the PdNiSn (101̄0) surface (P6̄2m, hexagonal) (slab thickness = 6.1 Å) was studied in PBEsol, where its surface energy equals 1.56 J/m^2.

Within PET-OMat-S (machine-learned potential), the Sc₄NS (010) surface (C2/m, monoclinic) (slab thickness = 6.7 Å) is found to have a surface energy of 1.19 J/m^2.

the FePd₃ (112̄0) surface (R3̄m, rhombohedral) (slab thickness = 5.4 Å) was studied in r2SCAN, where its surface energy equals 1.83 J/m^2.

The (100) surface of MgY2Ga2 (P4/mbm) (7.3 Å film) was studied in HSE06 (remark: doubtful: it includes the strain energy of another functional's geometry), where its surface energy equals 1.42 J/m^2.

Within r2SCAN, the TiTa (001) surface (P4/nmm, tetragonal) (slab thickness = 19.3 Å) is found to have a surface energy of 1.58 J/m^2.

Within r2SCAN, the CrFe₃Sb₄ (101̄0) surface (P3̄m1, trigonal) (slab thickness = 6.8 Å) (remark: doubtful: it includes the strain energy of another functional's geometry) is found to have a surface energy of 0.92 J/m^2.

Within rMS-RPBEl, the ScTiCo₂ (110) surface (P4/mmm, tetragonal) (slab thickness = 8.4 Å) (remark: doubtful: it includes the strain energy of another functional's geometry) is found to have a surface energy of 1.97 J/m^2.

Within BEEF-vdW, the (100) surface of BaAgSF (P4/nmm) (12.6 Å film) (remark: doubtful: it includes the strain energy of another functional's geometry) is found to have a surface energy of 0.64 J/m^2.

Within PBEsol, the Ru₂Co (112̄0) surface (P6̄m2, hexagonal) (slab thickness = 5.3 Å) is found to have a surface energy of 3.46 J/m^2.

Within PBEsol, the Cr₄GeC₂As (112̄0) surface (P6̄m2, hexagonal) (slab thickness = 5.9 Å) is found to have a surface energy of 2.26 J/m^2.

the BeZn₄S₅ (112̄0) surface (R3m, rhombohedral) (slab thickness = 5.6 Å) was studied in r2SCAN+D3(BJ)-ATM (remark: doubtful: it includes the strain energy of another functional's geometry), where its surface energy equals 0.67 J/m^2.

the MgGaNO (100) surface (Pca2₁, orthorhombic) (slab thickness = 8.4 Å) was studied in PBEsol, where its surface energy equals 1.57 J/m^2.

the YPt₃As (100) surface (I4mm, tetragonal) (slab thickness = 6.0 Å) was studied in HSE06 (remark: doubtful: it includes the strain energy of another functional's geometry), where its surface energy equals 1.48 J/m^2.

the BaSrNCl (112̄0) surface (R3m, rhombohedral) (slab thickness = 3.9 Å) was studied in PBEsol, where its surface energy equals 0.40 J/m^2.

Within BEEF-vdW, the (100) surface of Ti5Si (Cmmm) (5.9 Å film) (remark: doubtful: it includes the strain energy of another functional's geometry) is found to have a surface energy of 1.79 J/m^2.

Within PET-MAD-S 1.6 (machine-learned potential), the (100) surface of TiPt5 (Cmmm) (3.9 Å film) is found to have a surface energy of 2.26 J/m^2.